Computed values

Q: What does PBEsol give for rhombohedral CoFe (space group R-3m)?
A: The DOS near E<sub>F</sub> (about ±0.2 eV) is 1.356 states/eV per atom, the mean Fermi speed is 2.676 10⁵ m/s, the spin polarization ratio near the Fermi energy is -19.28 %, the maximum local spin moment is 2.237 Bohr magnetons, the intraband plasma frequency ω<sub>p</sub> (isotropic average) is 6.029 eV and the in-plane Drude plasma frequency is 6.178 eV.
As measured, Fe0.5Co0.5 (B2, Pm-3m) has an ordered moment of 3 μB (for Fe, ordered alloy, approximate value, polarised neutron diffraction).

Task: estimate the r2SCAN result for monoclinic Mo<sub>7</sub>Nb (space group C2/m).
Answer: DOS near E<sub>F</sub> (about ±0.2 eV) 0.523 states/eV per atom

Task: estimate the r2SCAN result for cubic TaO<sub>2</sub> (space group Fm-3m) (at 6 GPa).
Answer: DOS near E<sub>F</sub> (about ±0.2 eV) 1.355 states/eV per atom and mean Fermi speed 1.889 10⁵ m/s

Q: What does r2SCAN give for ZrTaNb2N4 (space group Pmm2) (+2.4% biaxial strain in the (001) plane)?
A: The DOS near E<sub>F</sub> (about ±0.2 eV) is 0.361 states/eV per atom.

Q: What does vdW-DF-C09 give for monoclinic Ni<sub>2</sub>PdPtGe<sub>4</sub> (space group Pm) (-3% uniaxial strain along [001])?
A: The DOS near E<sub>F</sub> (about ±0.2 eV) is 0.288 states/eV per atom.

Task: estimate the PBE result for trigonal Al<sub>2</sub>SrSi<sub>2</sub> (space group P-3m1) (+3% biaxial strain in the (0001) plane).
Answer: DOS near E<sub>F</sub> (about ±0.2 eV) 0.172 states/eV per atom, strain-induced change in total energy 16.85 meV per atom and average of the two in-plane principal stresses (tension taken as positive) 3.716 GPa

Q: What does PBE give for Mo2GeSn (space group P3m1)?
A: The DOS near E<sub>F</sub> (about ±0.2 eV) is 0.411 states/eV per atom and the mean Fermi speed is 3.493 10⁵ m/s.

Q: What does LDA give for tetragonal TlCu<sub>2</sub>S<sub>2</sub> (space group I4/mmm)?
A: The DOS near E<sub>F</sub> (about ±0.2 eV) is 0.507 states/eV per atom.